Computed values

## rupture of the Hf-O bond in Hf(OH)₃-OY(OH)₂(H₂O), a doped or mixed HfO₂ cluster model, by HF (aq), pathway with the entering group first bound to the metal, at 1 M etchant with 3 more explicit waters
r²SCAN-D4/SMD//B3LYP-D4 results
remark: this method missed its lab check; a structure keeps a stray imaginary mode; the metal has fewer neighbors than in many solids, so may react far more easily than its film; the metal may hold too few waters; ωB97M-V's barriers on metals are below measured ones; forms with a further bridge, which can be much lower, were left out
Gibbs energy of activation at 25 °C taken as the largest increase from the reactants or any preceding minimum: 50.4 kJ/mol
common logarithm of the transition-state theory (TST) rate per bond per second in 1 molar etchant at 25 °C: 4.0

## (101)-oriented alpha-cristobalite SiO₂ with a silanol number of 4.9 OH/nm2 (all single silanols), reaction Mg-O-H* + AlMe3 → Mg-O-AlMe2* + CH4 (next cycle's ligand exchange; following O-H* + MgCp2 → O-Mg(C5H5)* + CpH and then O-Mg(C5H5)* + H2O → O-Mg(OH)* + CpH; the grafted Mg is bonded to two O and one OH of the surface), in-plane supercell area of 1.63 nm²
transition-state theory on rev-vdW-DF2//r²SCAN+rVV10 results
remark: r2SCAN+rVV10 missed its lab check on barriers; the reference surface relaxed to a lower form; the starting fragment isn't quite the equation's; the surface rearranged as it relaxed
log10 of the number of barrier crossings per second per free site from the gas at 1 Torr and 300 °C: 3.7
log10 of the number of barrier crossings per second per free site from the gas at 1 Torr and 400 °C: 3.4

## amorphous In-Ga-Zn oxide (In:Ga:Zn = 1:2:1), O vacancy (charge +1)
DFT-r2SCAN results
remark: not checked against measurements; a learned potential made the glass; such forms are almost never the stable ones; some sites may ionize in a larger cell; some sites aren't minima in HSE06
standard deviation of the full EPR spectrum due to In, Ga and H hyperfine coupling, averaged over 34 sites: 188.6 mT
total In, Ga and H hyperfine broadening of the ESR signal (1σ), lowest of 34 sites: 24.6 mT
standard deviation σ of the entire electron paramagnetic resonance spectrum due to indium, gallium and hydrogen hyperfine splittings, largest of 34 sites: 712.6 mT
SD (1σ) of the rms width of the whole EPR hyperfine pattern (In, Ga and H nuclei, 34 sites): 179.9 mT

## monoclinic HfO₂ (P2₁/c, No. 14), Li-Ca pair (Liᵢ–Ca(Hf)), net charge -1 e
DFT-r2SCAN results
remark: such values missed their lab check, which had only other elements
initial-state Hf 4f core-level binding energy shift relative to the pristine crystal for an atom 3.0 Å from the defect center: -0.25 eV
initial-state Hf 4f core-level binding-energy shift relative to the perfect crystal (single atom 3.4 Å from the defect center, lower value of the 2 inequivalent sites at that distance): -0.27 eV
Hf 4f BE(defective) − BE(pristine), initial state only, single atom, higher-valued of 2 kinds of site at 3.4 Å from the defect centre: -0.17 eV
initial-state Hf 4f core-level binding energy shift relative to the pristine crystal for an atom 3.8 Å from the defect center: -0.05 eV
initial-state Hf 4f core-level binding energy shift relative to the pristine crystal for an atom 4.2 Å from the defect center: -0.38 eV

## gaseous MnCp(CO)(OH2), name: aqua(carbonyl)(cyclopentadienyl)manganese
ωB97M-V//ωB97X-D3(BJ) results
remark: a ground state's spin is unsure; spin-contaminated
energy change on geometry relaxation after vertical electron attachment to the neutral (anion breaks into loosely associated fragments): -0.63 eV

## gaseous Co(acac)2, name: bis(acetylacetonato)cobalt
G0W0@ωB97X-D3(BJ)//ωB97X-D3(BJ) results
remark: not checked against measurements
binding energy of the occupied level numbered 37 from the HOMO, degenerate sets counted once: 17.9 eV
binding energy of the occupied level numbered 38 from the HOMO, degenerate sets counted once: 19.2 eV
binding energy of the occupied level numbered 39 from the HOMO, degenerate sets counted once: 22.5 eV
binding energy of the occupied level numbered 40 from the HOMO, degenerate sets counted once: 23.9 eV
binding energy of the occupied level numbered 41 from the HOMO, degenerate sets counted once: 24.6 eV
binding energy of the occupied level numbered 42 from the HOMO, degenerate sets counted once: 31.4 eV

## amorphous InGaZnO_x (In/Ga/Zn molar ratio 3/1/1), O atom (bonded to 1 In, 1 Ga and 1 Zn; 2.37 Å from the defect) at an O vacancy (charge 0; the missing O was bonded to 1 In and 2 Ga; nearest metals In at 1.4 Å, Ga at 1.8 Å, Ga at 2.3 Å, In at 3.5 Å and In at 3.5 Å)
LAK on r²SCAN geometries results
remark: such values missed their lab check; a learned potential made the glass; it may ionize in a larger cell; the sign means little, as η is near 1
¹⁷O QCC (C_Q): -3.07 MHz

## gaseous Ni(Me-amd)2, name: bis(N,N'-dimethylacetamidinato)nickel
ωB97X-D3(BJ) results
zero-point energy: 7.186 eV

## CH/RhSi(011) (MnP-type, b < a < c setting, Si-terminated) with 12.6 Si/nm² preadsorbed, in-plane cell area 1.58 nm²
rev-vdW-DF2 results
remark: the search may have missed a lower arrangement of the layer
shortest adsorbate-to-substrate C–Si bond distance: 1.88 Å
adsorbate C–H bond length: 1.10 Å

## vacancy-compensated Sc-doped Pca2₁ HfO₂, Sc on 6.25% of cation sites and vacancies on 1.56% of O sites, (111) film, -3% biaxial strain, Hf₃₀Sc₂O₆₃ SQS cell, homogeneous polarization switching with polar and spacer layers interchanged
HSE06 on r²SCAN+rVV10 geometries results
remark: not checked against measurements
ferroelectric switching barrier: 41.2 meV per formula unit

## WC (P6̄m2, No. 187), WC prototype, tensile loading in the [0001] direction at fixed hydrostatic pressure P = 4 GPa, other stresses relaxed, stress and strain referenced to equilibrium at P
DFT-r2SCAN results
remark: past the first instability in r2SCAN
separation of the tungsten–carbon neighbours most extended by the load at 15% applied tensile strain: 2.309 Å
separation of the tungsten–carbon neighbours most extended by the load at 17.5% applied tensile strain: 2.330 Å
separation of the tungsten–carbon neighbours most extended by the load at 20% applied tensile strain: 2.352 Å
separation of the tungsten–carbon neighbours most extended by the load at 22.5% applied tensile strain: 2.373 Å
separation of the tungsten–carbon neighbours most extended by the load at 25% applied tensile strain: 2.393 Å
separation of the tungsten–carbon neighbours most extended by the load at 27.5% applied tensile strain: 2.415 Å

## 6-atom Nb cluster on the bare GaN(101̄0) surface, most stable structure located, not reacted with the substrate
rev-vdW-DF2 results
remark: the same calculation in r2SCAN+rVV10 missed its lab check; a larger cell may hold a lower, longer shape; rests on an intact structure that is metastable against reacting with the surface; the flat form isn't level
formation energy per atom with respect to bulk metal: 1.39 eV
reaction energy for dissociation into adsorbed fragments of 4 and 2 atoms: 1.44 eV
reaction energy for dissociation into adsorbed fragments of 3 and 3 atoms: 1.49 eV

## fluorinated anatase TiO2(001), with 4.7 terminal F per nm², recoil ejection of Ti from the surface, primary knock-on atom Ti, 1.67 Å deeper than the outermost atom, 5 Ti–O bonds to the slab, directed along the normal toward vacuum, 1.28 nm² cell, 0 K
r²SCAN+rVV10 on r²SCAN geometries results
remark: not checked against measurements; the free atom's calculated spin isn't the real one's
frozen-geometry removal energy E_rem of neutral Ti: 22.07 eV

## fluorinated β-Ga2O3(010), with 11.6 F per nm², ligand transfer F* + AlCl(CH3)2 → Cl* + AlF(CH3)2, which hands Cl to a top Ga atom (originally bonded to 3 F and 2 O; already with 1 Cl in place of as many F), 1.37 nm² cell
RPBE//r²SCAN+rVV10 results
remark: not checked against measurements; other bonds change too; the ligand ends on another atom; the surface is metastable, as it has a lower form
ΔE_r from the lowest-energy bound state found to the separated products: 0.77 eV

## amorphous oxide of In and Zn in the atomic ratio 1:5, Zn atom (neighbours O at 1.96, 1.97 and 1.97 Å; H at 1.63 Å; nearest metal Zn at 2.86 Å; 1.63 Å from the defect) at interstitial H (charge -1; as H on metal; nearest metals Zn at 1.6 Å, In at 1.9 Å, Zn at 2.2 Å, Zn at 3.1 Å and In at 3.2 Å)
DFT-r2SCAN results
remark: such values missed their lab check; a learned potential made the glass; usually not the lowest form at this charge; includes a lasting rearrangement of the glass
⁶⁷Zn quadrupolar coupling constant C_Q: 15.4 MHz
quadrupole asymmetry parameter η: 0.82

## amorphous InGaZnO_x (In/Ga/Zn molar ratio 1/3/6), O atom (bonded to 4 Zn; 2.74 Å from the defect) at interstitial H (charge -1; as H on metal; nearest metals Zn at 1.6 Å, Zn at 1.8 Å, Ga at 2.5 Å, Zn at 3.1 Å and Zn at 3.3 Å)
DFT-r2SCAN results
remark: such values missed their lab check; a learned potential made the glass; usually not the lowest form at this charge; the sign means little, as η is near 1
¹⁷O QCC (C_Q): -1.30 MHz
quadrupole asymmetry parameter η: 0.92

## gas-phase reaction of BCl₃ and Si(CH₃)₃(N(CH₃)₂) yielding BCl₂N(CH₃)₂ and SiCl(CH₃)₃
transition-state theory with Eckart tunneling on PW6B95-D3(BJ)//ωB97X-D3(BJ) results
remark: not checked against measurements; overstated, as the saddle lies below the reactants
decadic logarithm of the reaction rate constant in cm³ per molecule per second at 100 °C in the high-pressure limit: -17.3
decadic logarithm of the reaction rate constant in cm³ per molecule per second at 200 °C in the high-pressure limit: -17.1
decadic logarithm of the reaction rate constant in cm³ per molecule per second at 300 °C in the high-pressure limit: -17.0
decadic logarithm of the reaction rate constant in cm³ per molecule per second at 400 °C in the high-pressure limit: -16.9

## diamond cubic Si, Cu-Ge pair (Cuᵢ–Ge(Si)), net magnetization 0 μB (q = +1), 1 μB (q = 0)
DD-r²SCAN results
(+/0) donor level above the valence band: 0.97 eV
(+/0) donor level below the conduction band: 0.18 eV

## θ-Al₂O₃, N-F pair (N(O)–F(O)), charge -1, spin 1/2, on the O site with 3 Al at a mean 1.83 Å and the O site with 4 Al at a mean 1.93 Å, about C1 symmetry, nucleus: Al with 4 O at 1.78 to 1.85 Å, 2.6 Å from the atom with the most spin
DFT-HSE06 results
remark: this charge is never the stable one; the isotropic part lacks core polarization
smallest-magnitude principal component of A(²⁷Al): 227 MHz
aluminum-27 A-tensor principal value ranked second by magnitude: 227 MHz
principal ²⁷Al hyperfine coupling of largest magnitude: 278 MHz

## W(110) (clean surface), O atom (bonded to C, and to W of the surface) of intact adsorbed benzaldehyde, θ = 0.88 nm⁻²
r²SCAN on r²SCAN+rVV10 geometries results
O Bader charge (ground state): -1.12 e
Bader charge of O with the core hole (hole charge included): -0.71 e
screening electrons gained by the adsorbate with the core hole (Bader count, which overstates charge transfer): 0.69

## ScN (Fm3̄m, No. 225), stretched along [111], otherwise unconstrained
RPBE results
remark: past the first instability in r2SCAN
true tensile stress at 25% strain: 70.8 GPa
true tensile stress at 27.5% strain: 73.7 GPa
true tensile stress at 30% strain: 76.1 GPa
true tensile stress at 32.5% strain: 77.1 GPa
true tensile stress at 35% strain: 78.4 GPa
true tensile stress at 37.5% strain: 78.5 GPa

## vacancy-compensated Ga-doped Pca2₁ ZrO₂, Ga on 12.5% of cation sites and vacancies on 3.12% of O sites, epitaxially strained to the (001) plane of the polar phase at 0% biaxial strain, in its own lowest-energy orientation, single Zr₂₈Ga₄O₆₂ SQS
r²SCAN+rVV10 results
remark: the best-oriented polar phase is strongly distorted
cell volume per cation: 33.68 Å³
(σ_xx + σ_yy)/2 with z along the plane normal, tensile positive: 0.0 GPa

## monoclinic ZrO₂ (P2₁/c, No. 14), Ge-Cl pair (Ge(Zr)–Cl(O)), charge -1, on the O site with 3 Zr at 2.05 to 2.16 Å, atom: Ge with 4 O at 1.92 to 2.32 Å and 1 Cl at 2.49 Å, part of the defect
DFT-r2SCAN results
net Bader charge on Ge in the ground state: 1.43 e

## amorphous oxide of In and Zn in the atomic ratio 5:1, O atom (bonded to 3 In; to 3 In and 1 Zn without the defect; 3.71 Å from the defect) at an O vacancy holding one H (charge +1; as H on metal; the missing O was bonded to 1 In and 2 Zn; nearest metals Zn at 1.8 Å, Zn at 1.9 Å, In at 2.0 Å, In at 3.2 Å and In at 3.7 Å)
DFT-r2SCAN results
remark: such values missed their lab check; a learned potential made the glass
¹⁷O QCC (C_Q): 5.49 MHz
quadrupole asymmetry parameter η: 0.07